Simulation summary

* S for Ge in the film (site 1, with 1 Ti, 3 Ge and 1 Si as neighbours) at a contact of amorphous Ti0.50(Si,Ge)0.50 on Si0.5Ge0.5, sample 1: PET-MAD (a learned potential, unrelaxed) energy change on segregation from the bulk -1.05 eV
* oxygen on Ag(111) at +5% strain: r2SCAN (VASP, free layers: 2, k points: 12, layers: 4) adsorption energy of atomic oxygen at 1/4 monolayer coverage -0.758 eV, ΔΦ at 1/4 ML 1 eV
* Co Σ3(111) GB with a vacancy at the tight site (7× supercell): PET-MAD (a learned potential) segregation energy per defect -0.104 eV, GB energy 0.887 J m-2, grain-boundary free volume 0.218 Å
* oxygen on a monolayer of Pd on Au(111) at -3% strain: BEEF-vdW (Quantum ESPRESSO, free layers: 2, layers: 4) adsorption energy of atomic oxygen at 1/4 monolayer coverage -0.868 eV, differential adsorption energy of oxygen on going from 1/4 to 1/2 monolayer -0.609 eV, ΔE<sub>ads</sub>(O, 1/2 → 1 ML) 0.675 eV, ΔΦ at 1/4 ML 0.67 eV, ν<sub>⊥</sub>(O) at 1/4 ML 407 cm^-1
* nitrogen diffusing by the O-Si⁴⁺-O route where SiO<sub>2</sub> meets the Si(111) substrate (interface model A, around site 40, Si-O-Si bridging angles 162° and 120°): PET-MAD (a learned potential) ΔE of the hop 0.875 eV, migration barrier 2.22 eV
* a Σ3(111) grain boundary in W with H in hole 1: r2SCAN (our DFT code, on a learned potential's structure) specific grain boundary resistance 1.520 fΩ m²
* Σ7(123) grain boundary in W with substitutional O at its most open site: LDA (VASP, on a learned potential's structure) segregation energy per defect -3.47 eV
* interfacial Si hop via Si⁰-Si³⁺-O in Si(001)/SiO<sub>2</sub> (model A, entry #1, 2.39 Å Si-Si bond, 118° Si-O-Si angle): HSE06 formation energy with respect to the atom in crystalline silicon 3.57 eV, ΔE of the hop 0.827 eV
* gallium diffusion hop along Si⁰–Si¹⁺–O in SiO<sub>2</sub>/Si(111) interface model A (entry 40, d(Si–Si) = 2.33 Å, ∠Si–O–Si = 140°): PET-MAD (a learned potential) ΔE of the hop -0.519 eV, migration barrier 0.434 eV
* Si-site antimony dopant surrounded by 7 Ti and 1 Ge within amorphous Ti<sub>0.50</sub>(Si,Ge)0.50 in contact with Si<sub>0.5</sub>Ge<sub>0.5</sub> (site 5, sample 21): r2SCAN (VASP, relaxed, spin orbit: False) energy change on segregation from the bulk -1.35 eV, Φ<sub>Bn</sub> shift 0.116 eV, change in volume relative to the undoped structure 10.3 Å³
* -4.5%-strained molybdenum (110) surface with adsorbed O atoms: PET-MAD (a learned potential) adsorption energy of atomic oxygen at 1/4 monolayer coverage -4.88 eV, differential adsorption energy of oxygen on going from 1/4 to 1/2 monolayer -4.55 eV, ΔE<sub>ads</sub>(O, 1/2 → 1 ML) -3.92 eV, ν<sub>⊥</sub>(O) at 1/4 ML 505 cm^-1
* As in a void of the film (site 1, with 2 Ti, 3 Ge and 1 Si as neighbours) at a contact of amorphous Ti0.50(Si,Ge)0.50 on Si0.5Ge0.5, sample 21: r2SCAN (VASP, relaxed) energy change on segregation from the bulk -1.03 eV, Φ<sub>Bn</sub> shift 0.150 eV, change in volume relative to the undoped structure 8.02 Å³
* Ga hopping along O-Y(for Si⁴⁺)-O at a Si(110)/SiO2 interface, model C (around 1: Si-O-Si 123° and 144°) at +4.0% strain: PET-MAD (a learned potential) ΔE of the hop 0.0679 eV, migration barrier 0.0679 eV
* +8%-strained Al/Ir/Pd(111) surface (one Al layer) with adsorbed oxygen: PET-MAD (a learned potential) adsorption energy of atomic oxygen at 1/4 monolayer coverage -5.35 eV, differential adsorption energy of oxygen on going from 1/4 to 1/2 monolayer -5.72 eV, ΔE<sub>ads</sub>(O, 1/2 → 1 ML) -6.05 eV, ν<sub>⊥</sub>(O) at 1/4 ML 487 cm^-1
* gallium dopant replacing silicon at site 1 of atomic plane 2 (coordinated by 4 Si) at the interface between silicon and amorphous Ti<sub>0.50</sub>Si<sub>0.50</sub>, sample 1: a tunnelling model on r2SCAN (VASP, relaxed) log₁₀[ρ<sub>c</sub>/(Ω cm²)] -8.74
* oxygen on a monolayer of Al on Au on Al(111) at +10.5% strain: HSE06 (our DFT code, free layers: 2, k points: 12, layers: 4) adsorption energy of atomic oxygen at 1/4 monolayer coverage -4.45 eV, differential adsorption energy of oxygen on going from 1/4 to 1/2 monolayer -4.81 eV, ΔE<sub>ads</sub>(O, 1/2 → 1 ML) -5.44 eV, ΔΦ at 1/4 ML -0.16 eV
* oxygen on V(110) at -1% strain: r2SCAN (our DFT code, free layers: 2, k points: 12, layers: 4) adsorption energy of atomic oxygen at 1/4 monolayer coverage -5.40 eV, differential adsorption energy of oxygen on going from 1/4 to 1/2 monolayer -4.78 eV, ΔE<sub>ads</sub>(O, 1/2 → 1 ML) -3.74 eV, ΔΦ at 1/4 ML -0.30 eV, ν<sub>⊥</sub>(O) at 1/4 ML 509 cm^-1
* O<sub>2</sub> on 1 ML Pd/Re(0001) (clean surface): PET-MAD (a learned potential) barrier to O<sub>2</sub> dissociation 0.00 eV, dissociative chemisorption energy ΔE<sub>diss</sub> of O<sub>2</sub> -3.31 eV
* +2%-strained cerium (111) surface with adsorbed O atoms: PET-MAD (a learned potential) adsorption energy of atomic oxygen at 1/4 monolayer coverage -6.95 eV, differential adsorption energy of oxygen on going from 1/4 to 1/2 monolayer -6.57 eV, ΔE<sub>ads</sub>(O, 1/2 → 1 ML) -5.45 eV, ν<sub>⊥</sub>(O) at 1/4 ML 178 cm^-1
* Σ5(210) Co grain boundary with H at interstitial sites 2 and 3 and P at the tight substitutional site: LDA (SIESTA, relaxed, single-ζ) specific grain boundary resistance 0.8382 fΩ m²
* B-doped a-Ti<sub>0.50</sub>(Si,Ge)0.50/Si<sub>0.5</sub>Ge<sub>0.5</sub> contact sample 6 (dopant on Si site 1, plane 3, coordination: 2 Ge + 2 Si): r2SCAN change in volume relative to the undoped structure -12.8 Å³, residual energy E<sub>res</sub> after removing the dopant -6e-05 eV, absolute residual volume change after dopant removal 0.049 Å³
* Si⁰→Si³⁺→O jump of fluorine in Si(111)/SiO<sub>2</sub> interface model A with net charge -1 (entry 45: Si-Si distance 2.36 Å, Si-O-Si angle 141°): HSE06 formation energy relative to the equally charged host, with the atom's chemical potential taken in crystalline Si -0.883 eV, ΔE of the hop -1.51 eV, migration barrier 0 eV
* a Σ11(113) grain boundary in Cu with O in hole 1 and O in hole 2, in a 2-fold cell: r2SCAN segregation energy per defect -0.754 eV, GB energy -0.784 J m-2, grain-boundary free volume 0.875 Å
* a Σ5(310) grain boundary in Mo with C in hole 1 and S in hole 2 and C for its tight atom: PET-MAD (a learned potential) segregation energy per defect -1.38 eV, grain-boundary free volume 1.63 Å
* Si³⁺–Si³⁺–O jump of Sb in model B of the SiO<sub>2</sub>/Si(001) interface (entry 2, 2.26 Å Si–Si bond, 125° Si–O–Si angle): r2SCAN (CP2K, on a learned potential's structure) formation energy with respect to the atom in crystalline silicon 4.48 eV, ΔE of the hop 0.559 eV
* In for Si in plane 3 (site 2, with 2 Ge and 2 Si as neighbours) at a contact of amorphous Ti0.50(Si,Ge)0.50 on Si0.5Ge0.5, sample 9: r2SCAN change in volume relative to the undoped structure 2.40 Å³, residual energy E<sub>res</sub> after removing the dopant 0.00039 eV, absolute residual volume change after dopant removal 0.15 Å³
* Si hopping along C(for Si²⁺)-O-Si²⁺ at a Si(001)/SiO2 interface, model A (across 7: Si-O-Si 138°): PET-MAD (a learned potential) formation energy with respect to the atom in crystalline silicon -0.0405 eV, ΔE of the hop 2.04 eV
* Ga-doped a-Ti<sub>0.50</sub>(Si,Ge)0.50/Si<sub>0.5</sub>Ge<sub>0.5</sub> contact sample 3 (dopant on Si site 1, plane 3, coordination: 2 Ge + 2 Si): r2SCAN (VASP, relaxed) energy change on segregation from the bulk -0.374 eV, Φ<sub>Bn</sub> shift 0.260 eV, change in volume relative to the undoped structure -4.83 Å³
* Σ13(320) grain boundary in molybdenum with interstitial sulfur at site 1, the host atom at the roomy site removed and the one at the compressed site replaced by sulfur: PET-MAD (a learned potential) segregation energy per defect -2.12 eV, grain-boundary free volume 0.903 Å
* -3%-strained iridium (111) surface with adsorbed O atoms: PET-MAD (a learned potential) adsorption energy of atomic oxygen at 1/4 monolayer coverage -2.65 eV, differential adsorption energy of oxygen on going from 1/4 to 1/2 monolayer -2.21 eV, ΔE<sub>ads</sub>(O, 1/2 → 1 ML) -0.703 eV, ν<sub>⊥</sub>(O) at 1/4 ML 536 cm^-1
* Σ5(310) Mo grain boundary with O at interstitial sites 1 and 2: PET-MAD (a learned potential) segregation energy per defect -2.47 eV, grain-boundary free volume 1.09 Å
* O<sub>2</sub> on (111)-oriented platinum strained by +2%, with an oxygen adlayer of 1/2 monolayer: PET-MAD (a learned potential) barrier to O<sub>2</sub> dissociation 0.077 eV, dissociative chemisorption energy ΔE<sub>diss</sub> of O<sub>2</sub> -2.18 eV